Simulation summary

Within HSE06, a Ga atom (bonded to 3 N at 1.92 to 1.93 Å; 2.0 Å from the defect's centre; 5.9 Å into the GaN from the interface at the Ga face (0001) of GaN) at an N vacancy (charge +1; 6.0 Å into the GaN from the interface at the N face (000-1) of GaN) in a stack of slab of GaN with Si3N4-covered polar faces (remark: one small model of the interface) is found to have a ground-state Ga partial charge from intrinsic atomic orbitals of 0.70 e.
Within r2SCAN, an O atom (bonded to 1 In and 2 Ga; to 2 In and 2 Ga without the defect; 2.81 Å from the defect) at an O vacancy (charge +2; the missing O was bonded to 3 In and 1 Ga; nearest metals Ga at 2.3 Å, In at 2.6 Å, In at 2.6 Å, In at 2.6 Å and Zn at 2.7 Å) in amorphous indium gallium zinc oxide with an atomic ratio of In:Ga:Zn = 4:1:1 (remark: such values missed their lab check; a learned potential made the glass) is found to have a ¹⁷O quadrupolar coupling constant C_Q of 4.72 MHz and an electric field gradient asymmetry parameter of 0.69.
Within r2SCAN, Lu_{Hf}–Si_{Hf} in monoclinic hafnium oxide [No. 14] (in the q = -1 charge state) is found to have an average partial charge from Bader analysis of 2 oxygen atoms 1.3 Å away from the defect center of -1.50 e, a Bader charge on a single O atom at 2.4 Å from the defect centre of -1.50 e, a Bader charge on a single O atom at 2.5 Å from the defect centre of -1.36 e, a Bader charge on a single O atom at 2.6 Å from the defect centre of -1.32 e, a Bader charge on a single O atom at 2.9 Å from the defect centre of -1.37 e and a Bader charge on a single O atom at 3.0 Å from the defect centre of -1.52 e.
Within rev-vdW-DF2, an ordered monolayer of the carboxylic acid C12H22O2 (R-COOH → RCOO* + ½ H2, R = undec-10-enyl) on clean RuAl(110) (coverage 3.19 molecules nm⁻², 2 per surface cell) (remark: this kind of calculation missed its lab check; r2SCAN+rVV10's magnetism here may be an artefact) is found to have a SAM thickness (uncoated surface's top atom to molecules' top atom, H atoms excluded) of 10.6 angstrom.
Interstitial Br in Ti5Si3 [P63/mcm] (most stable site, Br next to 6 Ti, Br taken from HBr with release of H2) was studied in r2SCAN (remark: not checked against measurements), where its energy of solution ΔE_sol (ZPE not included) equals 0.31 eV and its E_sol (with ZPE) equals 0.32 eV.
An In atom (bonded to 6 O; 2.59 Å from the defect) at an O vacancy holding two H (charge +2; as one H on metal and a hydroxyl; the missing O was bonded to 4 In; nearest metals In at 2.1 Å, In at 2.2 Å, In at 2.5 Å, In at 2.6 Å and Ga at 3.6 Å) in amorphous In-Ga oxide (In:Ga = 2:1) was studied in HSE06 on r2SCAN geometries (remark: such values missed their lab check, which had only other elements; a learned potential made the glass), where its C_Q (e²qQ/h) of ¹¹⁵In equals -260 MHz.
substitutional Ni at the Σ5(210)[001] symmetric tilt grain boundary in fcc Cu (boundary area 0.14 nm² per nickel atom, laterally clamped tension normal to the boundary at 0 K, bicrystal with 30 sites, least width 3.6 Å, boundary spacing 12 Å, clean bicrystal length as gauge length, tension counted positive) was studied in PBEsol (remark: the boundary hardly binds this guest, so it's unlikely to reach this coverage), where its normal traction at 0% strain equals 1.4 GPa, its normal traction at 3% strain equals 6.8 GPa, its normal traction at 6% strain equals 11.2 GPa, its normal traction at 9% strain equals 14.5 GPa, its normal traction at 12% strain equals 17.0 GPa and its normal traction at 15% strain equals 18.9 GPa.
Within rev-vdW-DF2, the dissociation of adsorbed Al(CH3)3 into adsorbed Al(CH3)2 and CH3 on the Al-terminated Al3Ta(110) surface precovered with 17.2 aluminum atoms per nm² (A = 1.4 nm²) (remark: this method missed its lab check on clean surfaces' barriers; the surface itself rearranges) is found to have an activation energy from the adsorbed reactant of 0.21 eV, an Ea,rev (from separately adsorbed products) of 0.28 eV and an apparent activation barrier, referenced to the gas-phase reactant of -0.50 eV.
Rhodium diffusion by exchange with a vacancy in cubic niobium [No. 229] (occupying the Nb lattice site, associated with a missing Nb atom) was studied in optB86b-vdW on r2SCAN geometries (remark: the same calculation in r2SCAN missed its lab check on differences between solutes), where its intrinsic diffusion activation energy (equilibrium vacancies) equals 4.13 eV and its diffusion activation energy at constant vacancy concentration equals 1.33 eV.
Within HSE06, the point defect Sn_{Mg} in rocksalt magnesium oxide (overall spin moment 0 μB when the defect charge is +2, 1 μB when it is +1) (remark: one charge is never the lowest (negative U); such values missed their lab check) is found to have an energy released on relaxing charge state +2 from the equilibrium geometry of charge state +1 to its own of 1.66 eV, a Huang–Rhys factor for lattice relaxation after the charge-state change +1 → +2, evaluated in charge state +2 of 20, an effective vibrational energy ħΩ of the charge +2 state along the +2/+1 configuration coordinate of 81 meV, an effective vibrational energy ħΩ of the charge +1 state along the +2/+1 configuration coordinate of 75 meV and a luminescence band width at 0 K for capture of a hole by the defect with charge +1 of 0.84 eV.
The reaction GeCl2(g) → GeCl2* (addition to dangling bonds; the Ge atom bridges the two sites) at two bonded surface atoms (bare Ge and bare Ge) on otherwise H-covered Ge(110) (1.36 nm² cell) was studied in HSE06-D3(BJ)//r2SCAN+rVV10 with a ωB97M-V cluster correction (remark: not checked against measurements), where its ΔE_rxn from the separated reactants to the product equals -0.77 eV.
the gas-phase insertion pathway from MoF5 + SiF2 to Mo(SiF3)F4 was studied in ωB97X-D3(BJ), where its length of the reacting Mo–F bond in the first reactant equals 1.81 angstrom, its Mayer bond order (MBO) of the reactive Mo–F bond in the first reactant equals 0.96 and its Hirshfeld charge q_Mo in reactant 1 equals 1.08 e.
Within LAK on r2SCAN geometries, a Zn atom (bonded to 4 O; 3.71 Å from the defect) at an O vacancy holding one H (charge -1; as H on metal; the missing O was bonded to 3 Ga; nearest metals Ga at 1.9 Å, Ga at 2.0 Å, Ga at 2.5 Å, Ga at 2.9 Å and Zn at 3.0 Å) in amorphous Ga-Zn oxide (Ga:Zn = 5:1) (remark: such values missed their lab check; a learned potential made the glass; metals trap two of the electrons; includes a lasting rearrangement of the glass) is found to have a ⁶⁷Zn NMR quadrupolar coupling parameter C_Q of 27.8 MHz.
Within r2SCAN + T-matrix and Boltzmann transport, the point defect W_{Al} in 2H-aluminum nitride (q = +2, S = 1/2, no electron-phonon scattering, orientational average) (remark: this method missed its lab check on dopants that give free carriers; the defect's scattering is probably a little low; leaves out scattering by the defect's spin or reorientation; the force constants are rough) is found to have a κL at 300 K with 1 × 10¹⁷ defects/cm³ of 340 W/(m·K), a lattice thermal conductivity at 300 K for a defect concentration of 1 × 10¹⁸ cm⁻³ of 315 W/(m·K), a lattice thermal conductivity κl (300 K, 1e19 defects/cm³) of 227 W/(m·K) and a kph (300 K, defect conc. 1e20 cm⁻³) of 91.0 W/(m·K).
ZnO:P (P63mc, [P] = 2.6×10²¹ cm⁻³, 6.25% of Zn sites) (periodic array of neutral dopants, at the undoped r2SCAN lattice, site symmetry m) was studied in r2SCAN (remark: not checked against measurements), where its ⟨dNN⟩ around P equals 2.038 angstrom, its minimum nearest-neighbour distance of P equals 1.604 angstrom, its max. P NN distance equals 3.285 angstrom, its magnitude of the P off-centring from the lattice site equals 0.19 angstrom, its mean NN distance dNN of the replaced atom (undoped host) equals 1.973 angstrom and its average linear lattice expansion if the cell were free to relax equals -0.028 %.
Within PBEsol ΔSCF on r2SCAN+rVV10 geometries, a C atom (in C4H10Al; bonded to 3 H and C; one of 2 alike) of reacted AlEt3 (split into C4H11AlO (with OH from the slab, with no bond to the surface) and C2H5 (on Si)) on dimer-reconstructed Si0.5Ge0.5(100) bearing OH on Si and H on Ge in all dimers, in an alternating left-right pattern along the row (adsorbed at an areal density of 0.82/nm²) (remark: its lab check passed, but had no case like this; one random arrangement of the alloy; other products may be lower) is found to have an EB(C 1s) (adsorbate-free surface E_vac = 0, calibrated to one experimental line) of 289.37 eV.
Within LAK on r2SCAN geometries, an O atom (bonded to 2 Ga and 1 Zn; 2.51 Å from the defect) at an O vacancy holding one H (charge +1; as H on metal; the missing O was bonded to 1 Ga and 2 Zn; nearest metals Zn at 1.6 Å, Zn at 1.9 Å, Ga at 2.8 Å, Ga at 3.2 Å and Ga at 3.4 Å) in a-Ga-Zn-O (cation ratio Ga:Zn = 1:1) (remark: such values missed their lab check; a learned potential made the glass; includes a lasting rearrangement of the glass) is found to have a ¹⁷O quadrupolar coupling constant C_Q of 4.14 MHz.
Within r2SCAN+rVV10, NH2 on F-passivated α-Al2O3(0001) with 5.1 terminal and 5.1 bridging F per nm² (molecularly adsorbed at 0.73 per nm²) is found to have a surface distortion energy of 0.80 eV, an energy cost of distorting the adsorbate from its free geometry to its adsorbed geometry of 0.02 eV, an interaction energy of adsorbate and substrate frozen in their adsorbed geometries of -2.32 eV, an E_ads,nl (nonlocal dispersion part of the adsorption energy) of -0.14 eV, a zero-point vibrational energy difference upon adsorption of 0.14 eV and a maximum harmonic frequency of the adsorbate of 3529 1/cm.
Within PBEsol ΔSCF on r2SCAN geometries, the point defect Re_{Cd} in zincblende cadmium telluride [No. 216] (charge +1, atom: Cd with 4 Te at 2.82 to 2.93 Å, 4.6 Å from the defect) (remark: such values missed their lab check, which had only other elements) is found to have a Cd 3d binding energy shift with respect to the pristine bulk of 0.17 eV.
Within RPBE on rescaled r2SCAN geometries, the Cu_Ru-N_i pair in hexagonal ruthenium [No. 194] (supercell, N_sites = 96) (remark: not checked against measurements; only an order of magnitude, with no vibrational entropy) is found to have a log10 of the equilibrium association constant K = [XY]/([X][Y]) in dilute solution at 100 °C (pair and free-solute concentrations per host atom) of 4.4 and a log10 of the equilibrium association constant K = [XY]/([X][Y]) in dilute solution at 400 °C (pair and free-solute concentrations per host atom) of 2.9.
Within r2SCAN+rVV10, a bilayer of H-WSeTe (Se-W-Te from the bottom) on H-WSeTe (Te-W-Se from the bottom) with its upper layer shifted 5/6 of the cell's long diagonal from AbA AcA stacking (sites lettered from the bottom, anions in capitals, AbA BaB is at 1/3) (remark: not checked against measurements) is found to have a relative stacking energy (AbA BaB set to zero) of 53.64 meV per unit cell and a spacing of the atomic planes bounding the van der Waals gap of 3.589 angstrom.
hexagonal zinc oxide [No. 186] (wurtzite-type, uniaxial tensile stress ∥ [2-1-10] added to a fixed isotropic tension of 2 GPa, cell otherwise relaxed, stress and strain taken from the prestressed state) was studied in RPBE, where its true stress in tension at 26.2% strain equals 17.1 GPa.
C on Si's site near the interface of nitrided SiO2 on the polar faces of 4H-SiC (0.7 Å into the 4H-SiC from interface 1, the Si face, (0001), of 4H-SiC against nitrided SiO2, at a site bonded to 3 C + 1 N) was studied in HSE06 (remark: one site in one model; this method missed its lab check), where its C-13 A_iso for the atom with the most unpaired spin in the +1 charge state equals 101.1 MHz.
A Zn atom (bonded to 4 O; 2.43 Å from the defect) at an O vacancy with one H 2.6 Å away (charge -1; as H on metal; the missing O was bonded to 1 Ga and 2 Zn; the metals nearest to the vacant site are Zn at 1.4 Å, Zn at 1.5 Å, Zn at 1.8 Å, Ga at 2.5 Å and Zn at 2.9 Å) in a-Ga-Zn-O (cation ratio Ga:Zn = 1:5) was studied in LAK on r2SCAN geometries (remark: such values missed their lab check; a learned potential made the glass; it may ionize in a larger cell; metals trap two of the electrons, and in HSE06 such forms are almost never as stable as charge +1; the sign means little, as η is near 1), where its ⁶⁷Zn NMR quadrupolar coupling parameter C_Q equals -17.9 MHz.